r²SCAN and PBEsol+U run on CrVS3 (chromium vanadium sulfide) in P21/m finished: highest polar longitudinal frequency = 421 cm-1
HSE06 + SOC run on KZnB3O6 in P-1, electrons finished: Seebeck coefficient at 300 K (doping 1e+18 per cm³) = -425 μV/K, Seebeck coefficient at 300 K (doping 1e+19 per cm³) = -232 μV/K, Seebeck coefficient at 300 K (doping 1e+20 per cm³) = -79 μV/K
r2SCAN meta-GGA run on Ca3K2O10Si3 in C2/c finished: rms displacement at 298 K (Si, a) = 0.066 Å, rms displacement at 298 K (Si, b) = 0.068 Å, rms displacement at 298 K (Si, c) = 0.067 Å, rms displacement at 298 K (O, a) = 0.100 Å, rms displacement at 298 K (O, b) = 0.099 Å, rms displacement at 298 K (O, c) = 0.099 Å
r²SCAN and r²SCAN+rVV10 run on MoO3 (molybdenum(VI) oxide) in Pc finished: static permittivity = 31.7 [experiment: MoO3 (Pnma): static permittivity = 17 (at 1 kHz)]
r²SCAN + SOC run on LiNb3O8 (lithium triniobate) in Cmcm, free holes (remark: The holes are so heavy that they may hop rather than move in bands, which the calculation assumes) finished: highest power factor over relaxation time (300 K) = 10 ×10¹⁰ W/(m K² s), highest power factor over relaxation time (600 K) = 15 ×10¹⁰ W/(m K² s), highest power factor over relaxation time (900 K) = 17 ×10¹⁰ W/(m K² s)
r2SCAN meta-GGA run on DyPtSb in F-43m finished: elastic constant (C11) = 181 GPa, elastic constant (C12) = 75.2 GPa, elastic constant (C44) = 54.7 GPa
r2SCAN meta-GGA run on Cu7Si in Fm-3m finished: highest mode slope = 4.3 cm-1/GPa, highest mode Gruneisen parameter = 2.51, least Gruneisen parameter of modes from 50 cm-1 = 1.5, bulk modulus = 167 GPa
r²SCAN+rVV10 run on BaSrMgP2 (barium strontium magnesium phosphide) in Cmc21 finished: vibrational free energy (50 K) = 32 meV/atom, vibrational free energy (100 K) = 28 meV/atom, vibrational free energy (200 K) = 9 meV/atom, vibrational free energy (298 K) = -21 meV/atom, vibrational free energy (600 K) = -154 meV/atom, vibrational free energy (1000 K) = -390 meV/atom
r2SCAN meta-GGA run on CaAgInF6 (calcium silver indium fluoride) in P42nm (remark: signs depend on the cell's orientation) finished: piezoelectric strain coefficient (d15) = -1.0 pC/N, piezoelectric strain coefficient (d31) = -0.6 pC/N, piezoelectric strain coefficient (d33) = 0.8 pC/N
r2SCAN meta-GGA run on TaW3 in Immm finished: vibrational free energy (50 K) = 30 meV/atom, vibrational free energy (100 K) = 27 meV/atom, vibrational free energy (200 K) = 9 meV/atom, vibrational free energy (298 K) = -19 meV/atom, vibrational free energy (600 K) = -150 meV/atom, vibrational free energy (1000 K) = -384 meV/atom
r²SCAN and r²SCAN+rVV10 run on MgZnTe2 (magnesium zinc telluride) in I-42d finished: largest Pockels coefficient = 3.06 pm/V, largest n3r = 47.4 pm/V, largest n3r over the permittivity along the field = 5.47 pm/V
r2SCAN meta-GGA run on Nd4O4Se3 in Amm2 finished: rms displacement at 298 K (Se, a) = 0.120 Å, rms displacement at 298 K (Se, b) = 0.093 Å, rms displacement at 298 K (Se, c) = 0.090 Å